When the (110) surface plane of PtRhScMg [F4̄3m] (4.5 Å thick layer) is calculated with r²SCAN+SOC, the D(E) averaged from about 0.2 eV below to about 0.2 eV above EF is 0.334 states/eV per atom.